Simulation summary

* As₂GeI₂Zn₂ in P4̄m2, temperature: 600, bands: hse06, carriers: electrons, doping: 19: phonons at Γ and the response to a field (r2SCAN+rVV10) total (electronic + ionic) dielectric constant passed to AMSET 9.8, effective polar-mode energy Epo 13 meV